Calculated properties

* Si: silicon with 3 O and 1 H added, in charge state +1, structure c07d44: PBEsol net change in energy since the start 0.09 eV
* HfO2: polar orthorhombic HfO2 with 5 H added, in charge state +1, structure 5afeb9: PBEsol net change in energy since the start 0.06 eV